AcInBiSb (P2₁/m, No. 11), spin-orbit: if heavy
functional: the Boltzmann equation for a metal (on r²SCAN's electron-phonon coupling, with PBEsol's spin-orbit correction)
intrinsic (phonon-limited) resistivity ρ_e-ph at T = 300 K (r²SCAN plus SOC correction, if any): 59.70 μΩ-cm
lowest principal value of ρ_e-ph at 300 K from r2SCAN with any correction for spin-orbit interaction: 38.41 μΩ-cm
ρ_max/ρ_min over directions (r2SCAN, SOC-corrected where applicable): 13.11
electronic mean free path ℓ at T = 300 K from r²SCAN, with any spin–orbit coupling correction included: 6.5 nm
Drude relaxation time at 300 K (r2SCAN, with any spin-orbit correction): 8.3 fs
electrical resistivity of a square nanowire 8 nm wide at 300 K (r2SCAN, with any SOC correction): 75.4 μΩ-cm

Sc₅MgB₄N₄ (R3̄m, No. 166), spin-orbit: if heavy
functional: phonons alone in r²SCAN, at 300 K
intrinsic (phonon-limited) resistivity ρ_e-ph at T = 300 K (r²SCAN plus SOC correction, if any): 33.75 μΩ-cm
electronic mean free path ℓ at T = 300 K from r²SCAN, with any spin–orbit coupling correction included: 13.4 nm

Sr9O7 (P-6m2), spin-orbit: if heavy
functional: phonons alone in r²SCAN, at 300 K
intrinsic (phonon-limited) resistivity ρ_e-ph at T = 300 K (r²SCAN plus SOC correction, if any): 67.55 μΩ-cm
electronic mean free path ℓ at T = 300 K from r²SCAN, with any spin–orbit coupling correction included: 13.7 nm

Ta₅W₂Mo₂B₂ (Cmmm, No. 65), spin-orbit: if heavy
functional: the Boltzmann equation for a metal (on r²SCAN's electron-phonon coupling, with PBEsol's spin-orbit correction)
intrinsic (phonon-limited) resistivity ρ_e-ph at T = 300 K (r²SCAN plus SOC correction, if any): 8.98 μΩ-cm
e-ph-limited resistivity at 300 K, minimised over current direction: 6.54 μΩ-cm
ratio of the resistivity along the least conductive direction to that along the most conductive: 4.44
electronic mean free path ℓ at T = 300 K from r²SCAN, with any spin–orbit coupling correction included: 16.8 nm
Drude relaxation time at 300 K (r2SCAN, with any spin-orbit correction): 21.7 fs
electrical resistivity of a square nanowire 8 nm wide at 300 K (r2SCAN, with any SOC correction): 17.6 μΩ-cm

LiPtGa (P-3m1), spin-orbit: if heavy
functional: the Boltzmann equation for a metal (on r²SCAN's electron-phonon coupling, with PBEsol's spin-orbit correction)
intrinsic (phonon-limited) resistivity ρ_e-ph at T = 300 K (r²SCAN plus SOC correction, if any): 12.44 μΩ-cm
lowest principal value of ρ_e-ph at 300 K from r2SCAN with any correction for spin-orbit interaction: 12.30 μΩ-cm
ρ_max/ρ_min over directions (r2SCAN, SOC-corrected where applicable): 1.03
electronic mean free path ℓ at T = 300 K from r²SCAN, with any spin–orbit coupling correction included: 8.9 nm
Drude relaxation time at 300 K (r2SCAN, with any spin-orbit correction): 9.2 fs
electrical resistivity of a square nanowire 8 nm wide at 300 K (r2SCAN, with any SOC correction): 22.6 μΩ-cm

Ca₂ZrN₂ (P3̄m1, No. 164), spin-orbit: if heavy
functional: phonons alone in r²SCAN, at 300 K
intrinsic (phonon-limited) resistivity ρ_e-ph at T = 300 K (r²SCAN plus SOC correction, if any): 15.67 μΩ-cm
electronic mean free path ℓ at T = 300 K from r²SCAN, with any spin–orbit coupling correction included: 15.2 nm

Zr2N (I41/amd), spin-orbit: if heavy
functional: phonons alone in r²SCAN, at 300 K
intrinsic (phonon-limited) resistivity ρ_e-ph at T = 300 K (r²SCAN plus SOC correction, if any): 46.17 μΩ-cm
electronic mean free path ℓ at T = 300 K from r²SCAN, with any spin–orbit coupling correction included: 5.0 nm

211 MAX phase Ta₂AlC, spin-orbit: if heavy
functional: the Boltzmann equation for a metal (on r²SCAN's electron-phonon coupling, with PBEsol's spin-orbit correction)
intrinsic (phonon-limited) resistivity ρ_e-ph at T = 300 K (r²SCAN plus SOC correction, if any): 16.13 μΩ-cm
e-ph-limited resistivity at 300 K, minimised over current direction: 11.53 μΩ-cm
ratio of the resistivity along the least conductive direction to that along the most conductive: 6.98
electronic mean free path ℓ at T = 300 K from r²SCAN, with any spin–orbit coupling correction included: 9.3 nm
Drude relaxation time at 300 K (r2SCAN, with any spin-orbit correction): 12.9 fs
electrical resistivity of a square nanowire 8 nm wide at 300 K (r2SCAN, with any SOC correction): 19.5 μΩ-cm

ThNi₂Si₂ (I4/mmm, No. 139), spin-orbit: if heavy
functional: the Boltzmann equation for a metal (on r²SCAN's electron-phonon coupling, with PBEsol's spin-orbit correction)
intrinsic (phonon-limited) resistivity ρ_e-ph at T = 300 K (r²SCAN plus SOC correction, if any): 18.63 μΩ-cm
lowest principal value of ρ_e-ph at 300 K from r2SCAN with any correction for spin-orbit interaction: 12.31 μΩ-cm
ρ_max/ρ_min over directions (r2SCAN, SOC-corrected where applicable): 2.04
electronic mean free path ℓ at T = 300 K from r²SCAN, with any spin–orbit coupling correction included: 7.3 nm
τ_Drude(300 K): 11.7 fs
electrical resistivity of a square nanowire 8 nm wide at 300 K (r2SCAN, with any SOC correction): 21.7 μΩ-cm

BaTa₄O₆ (P4/mmm, No. 123), spin-orbit: if heavy
functional: the Boltzmann equation for a metal (on r²SCAN's electron-phonon coupling, with PBEsol's spin-orbit correction)
intrinsic (phonon-limited) resistivity ρ_e-ph at T = 300 K (r²SCAN plus SOC correction, if any): 27.81 μΩ-cm
e-ph-limited resistivity at 300 K, minimised over current direction: 27.09 μΩ-cm
ratio of the resistivity along the least conductive direction to that along the most conductive: 1.08
electronic mean free path ℓ at T = 300 K from r²SCAN, with any spin–orbit coupling correction included: 11.3 nm
Drude relaxation time at 300 K (r2SCAN, with any spin-orbit correction): 19.4 fs
electrical resistivity of a square nanowire 8 nm wide at 300 K (r2SCAN, with any SOC correction): 53.8 μΩ-cm

ScHfZrN₃ (P3m1, No. 156), spin-orbit: if heavy
functional: the Boltzmann equation for a metal (on r²SCAN's electron-phonon coupling, with PBEsol's spin-orbit correction)
intrinsic (phonon-limited) resistivity ρ_e-ph at T = 300 K (r²SCAN plus SOC correction, if any): 17.89 μΩ-cm
lowest principal value of ρ_e-ph at 300 K from r2SCAN with any correction for spin-orbit interaction: 16.64 μΩ-cm
ρ_max/ρ_min over directions (r2SCAN, SOC-corrected where applicable): 1.27
electronic mean free path ℓ at T = 300 K from r²SCAN, with any spin–orbit coupling correction included: 6.5 nm
Drude relaxation time at 300 K (r2SCAN, with any spin-orbit correction): 6.9 fs
electrical resistivity of a square nanowire 8 nm wide at 300 K (r2SCAN, with any SOC correction): 27.5 μΩ-cm

Zr₃B₄N (R3̄m, No. 166), spin-orbit: if heavy
functional: phonons alone in r²SCAN, at 300 K
intrinsic (phonon-limited) resistivity ρ_e-ph at T = 300 K (r²SCAN plus SOC correction, if any): 13.63 μΩ-cm
electronic mean free path ℓ at T = 300 K from r²SCAN, with any spin–orbit coupling correction included: 12.5 nm

LuYAsTe (R3m), spin-orbit: if heavy
functional: the Boltzmann equation for a metal (on r²SCAN's electron-phonon coupling, with PBEsol's spin-orbit correction)
intrinsic (phonon-limited) resistivity ρ_e-ph at T = 300 K (r²SCAN plus SOC correction, if any): 25.13 μΩ-cm
lowest principal value of ρ_e-ph at 300 K from r2SCAN with any correction for spin-orbit interaction: 21.10 μΩ-cm
ρ_max/ρ_min over directions (r2SCAN, SOC-corrected where applicable): 1.93
electronic mean free path ℓ at T = 300 K from r²SCAN, with any spin–orbit coupling correction included: 8.2 nm
τ_Drude(300 K): 11.7 fs
electrical resistivity of a square nanowire 8 nm wide at 300 K (r2SCAN, with any SOC correction): 41.3 μΩ-cm

YGaAl₂ (P4/mmm, No. 123), spin-orbit: if heavy
functional: phonons alone in r²SCAN, at 300 K
intrinsic (phonon-limited) resistivity ρ_e-ph at T = 300 K (r²SCAN plus SOC correction, if any): 12.01 μΩ-cm
electronic mean free path ℓ at T = 300 K from r²SCAN, with any spin–orbit coupling correction included: 11.0 nm

YAg₃ (Pmmn, No. 59), spin-orbit: if heavy
functional: phonons alone in r²SCAN, at 300 K
intrinsic (phonon-limited) resistivity ρ_e-ph at T = 300 K (r²SCAN plus SOC correction, if any): 16.23 μΩ-cm
electronic mean free path ℓ at T = 300 K from r²SCAN, with any spin–orbit coupling correction included: 11.2 nm

YGeH (Cmcm, No. 63), spin-orbit: if heavy
functional: phonons alone in r²SCAN, at 300 K
intrinsic (phonon-limited) resistivity ρ_e-ph at T = 300 K (r²SCAN plus SOC correction, if any): 28.61 μΩ-cm
electronic mean free path ℓ at T = 300 K from r²SCAN, with any spin–orbit coupling correction included: 10.5 nm

Rb₃Au₃Zn₄ (P3̄m1, No. 164), spin-orbit: if heavy
functional: the Boltzmann equation for a metal (on r²SCAN's electron-phonon coupling, with PBEsol's spin-orbit correction)
remark: relaxed again to a volume 9% larger than its try's
intrinsic (phonon-limited) resistivity ρ_e-ph at T = 300 K (r²SCAN plus SOC correction, if any): 28.29 μΩ-cm
electronic mean free path ℓ at T = 300 K from r²SCAN, with any spin–orbit coupling correction included: 9.1 nm

SrAl₃Si (I4mm, No. 107), spin-orbit: if heavy
functional: phonons alone in r²SCAN, at 300 K
intrinsic (phonon-limited) resistivity ρ_e-ph at T = 300 K (r²SCAN plus SOC correction, if any): 20.87 μΩ-cm
electronic mean free path ℓ at T = 300 K from r²SCAN, with any spin–orbit coupling correction included: 8.0 nm

Ta₃Tc (P4/nmm, No. 129), spin-orbit: if heavy
functional: the Boltzmann equation for a metal (on r²SCAN's electron-phonon coupling, with PBEsol's spin-orbit correction)
intrinsic (phonon-limited) resistivity ρ_e-ph at T = 300 K (r²SCAN plus SOC correction, if any): 10.01 μΩ-cm
lowest principal value of ρ_e-ph at 300 K from r2SCAN with any correction for spin-orbit interaction: 7.79 μΩ-cm
ρ_max/ρ_min over directions (r2SCAN, SOC-corrected where applicable): 2.99
electronic mean free path ℓ at T = 300 K from r²SCAN, with any spin–orbit coupling correction included: 10.7 nm
Drude relaxation time at 300 K (r2SCAN, with any spin-orbit correction): 14.0 fs
electrical resistivity of a square nanowire 8 nm wide at 300 K (r2SCAN, with any SOC correction): 17.0 μΩ-cm

ordered Mg₀.₅Zn₀.₅Hf₀.₅Ti₀.₅Al₂ (Pmm2, No. 25), spin-orbit: if heavy
functional: the Boltzmann equation for a metal (on r²SCAN's electron-phonon coupling, with PBEsol's spin-orbit correction)
intrinsic (phonon-limited) resistivity ρ_e-ph at T = 300 K (r²SCAN plus SOC correction, if any): 10.12 μΩ-cm
e-ph-limited resistivity at 300 K, minimised over current direction: 8.08 μΩ-cm
ratio of the resistivity along the least conductive direction to that along the most conductive: 2.00
electronic mean free path ℓ at T = 300 K from r²SCAN, with any spin–orbit coupling correction included: 17.7 nm
Drude relaxation time at 300 K (r2SCAN, with any spin-orbit correction): 23.1 fs
electrical resistivity of a square nanowire 8 nm wide at 300 K (r2SCAN, with any SOC correction): 22.1 μΩ-cm

PtTe (P3̄m1, No. 164), spin-orbit: if heavy
functional: the Boltzmann equation for a metal (on r²SCAN's electron-phonon coupling, with PBEsol's spin-orbit correction)
intrinsic (phonon-limited) resistivity ρ_e-ph at T = 300 K (r²SCAN plus SOC correction, if any): 29.00 μΩ-cm
e-ph-limited resistivity at 300 K, minimised over current direction: 20.24 μΩ-cm
ratio of the resistivity along the least conductive direction to that along the most conductive: 10.63
electronic mean free path ℓ at T = 300 K from r²SCAN, with any spin–orbit coupling correction included: 5.8 nm
Drude relaxation time at 300 K (r2SCAN, with any spin-orbit correction): 10.0 fs
electrical resistivity of a square nanowire 8 nm wide at 300 K (r2SCAN, with any SOC correction): 29.2 μΩ-cm

Zr7N6Cl2 (P-3m1), spin-orbit: if heavy
functional: phonons alone in r²SCAN, at 300 K
intrinsic (phonon-limited) resistivity ρ_e-ph at T = 300 K (r²SCAN plus SOC correction, if any): 81.73 μΩ-cm
electronic mean free path ℓ at T = 300 K from r²SCAN, with any spin–orbit coupling correction included: 2.0 nm

ScGaSi (Cmcm, No. 63), spin-orbit: if heavy
functional: phonons alone in r²SCAN, at 300 K
intrinsic (phonon-limited) resistivity ρ_e-ph at T = 300 K (r²SCAN plus SOC correction, if any): 25.29 μΩ-cm
electronic mean free path ℓ at T = 300 K from r²SCAN, with any spin–orbit coupling correction included: 5.2 nm

YMg₅Pd (Cmcm, No. 63), spin-orbit: if heavy
functional: phonons alone in r²SCAN, at 300 K
intrinsic (phonon-limited) resistivity ρ_e-ph at T = 300 K (r²SCAN plus SOC correction, if any): 15.18 μΩ-cm
electronic mean free path ℓ at T = 300 K from r²SCAN, with any spin–orbit coupling correction included: 13.4 nm

VWMo (P3m1, No. 156), spin-orbit: if heavy
functional: the Boltzmann equation for a metal (on r²SCAN's electron-phonon coupling, with PBEsol's spin-orbit correction)
intrinsic (phonon-limited) resistivity ρ_e-ph at T = 300 K (r²SCAN plus SOC correction, if any): 5.39 μΩ-cm
lowest principal value of ρ_e-ph at 300 K from r2SCAN with any correction for spin-orbit interaction: 4.62 μΩ-cm
ρ_max/ρ_min over directions (r2SCAN, SOC-corrected where applicable): 1.27
electronic mean free path ℓ at T = 300 K from r²SCAN, with any spin–orbit coupling correction included: 17.1 nm
Drude relaxation time at 300 K (r2SCAN, with any spin-orbit correction): 21.1 fs
electrical resistivity of a square nanowire 8 nm wide at 300 K (r2SCAN, with any SOC correction): 11.3 μΩ-cm

Rb₃O (P6₃/mcm, No. 193), spin-orbit: if heavy
functional: phonons alone in r²SCAN, at 300 K
remark: relaxed again to an a axis 6% longer than its try's
intrinsic (phonon-limited) resistivity ρ_e-ph at T = 300 K (r²SCAN plus SOC correction, if any): 35.94 μΩ-cm
electronic mean free path ℓ at T = 300 K from r²SCAN, with any spin–orbit coupling correction included: 16.3 nm

Zr₂BeP₂ (P6₃/mmc, No. 194), spin-orbit: if heavy
functional: phonons alone in r²SCAN, at 300 K
intrinsic (phonon-limited) resistivity ρ_e-ph at T = 300 K (r²SCAN plus SOC correction, if any): 29.28 μΩ-cm
electronic mean free path ℓ at T = 300 K from r²SCAN, with any spin–orbit coupling correction included: 8.5 nm

ordered YGa₀.₅Al₂.₅ (P4/mmm, No. 123), spin-orbit: if heavy
functional: phonons alone in r²SCAN, at 300 K
intrinsic (phonon-limited) resistivity ρ_e-ph at T = 300 K (r²SCAN plus SOC correction, if any): 10.83 μΩ-cm
electronic mean free path ℓ at T = 300 K from r²SCAN, with any spin–orbit coupling correction included: 13.7 nm

Sc₆C₂O₂N (C2/m, No. 12), spin-orbit: if heavy
functional: phonons alone in r²SCAN, at 300 K
intrinsic (phonon-limited) resistivity ρ_e-ph at T = 300 K (r²SCAN plus SOC correction, if any): 22.28 μΩ-cm
electronic mean free path ℓ at T = 300 K from r²SCAN, with any spin–orbit coupling correction included: 12.8 nm

Na3PrN (P4/nmm), spin-orbit: if heavy
functional: phonons alone in r²SCAN, at 300 K
intrinsic (phonon-limited) resistivity ρ_e-ph at T = 300 K (r²SCAN plus SOC correction, if any): 8.43 μΩ-cm
electronic mean free path ℓ at T = 300 K from r²SCAN, with any spin–orbit coupling correction included: 26.8 nm

Li₄Pd₃Pt (P6̄m2, No. 187), spin-orbit: if heavy
functional: the Boltzmann equation for a metal (on r²SCAN's electron-phonon coupling, with PBEsol's spin-orbit correction)
intrinsic (phonon-limited) resistivity ρ_e-ph at T = 300 K (r²SCAN plus SOC correction, if any): 3.79 μΩ-cm
lowest principal value of ρ_e-ph at 300 K from r2SCAN with any correction for spin-orbit interaction: 2.80 μΩ-cm
ρ_max/ρ_min over directions (r2SCAN, SOC-corrected where applicable): 4.65
electronic mean free path ℓ at T = 300 K from r²SCAN, with any spin–orbit coupling correction included: 32.8 nm
Drude relaxation time at 300 K (r2SCAN, with any spin-orbit correction): 33.7 fs
electrical resistivity of a square nanowire 8 nm wide at 300 K (r2SCAN, with any SOC correction): 7.3 μΩ-cm

ScTe₃ (Cmcm, No. 63), spin-orbit: if heavy
functional: the Boltzmann equation for a metal (on r²SCAN's electron-phonon coupling, with PBEsol's spin-orbit correction)
intrinsic (phonon-limited) resistivity ρ_e-ph at T = 300 K (r²SCAN plus SOC correction, if any): 23.43 μΩ-cm
e-ph-limited resistivity at 300 K, minimised over current direction: 14.72 μΩ-cm
ratio of the resistivity along the least conductive direction to that along the most conductive: 357.55
electronic mean free path ℓ at T = 300 K from r²SCAN, with any spin–orbit coupling correction included: 8.7 nm
Drude relaxation time at 300 K (r2SCAN, with any spin-orbit correction): 6.2 fs
electrical resistivity of a square nanowire 8 nm wide at 300 K (r2SCAN, with any SOC correction): 30.2 μΩ-cm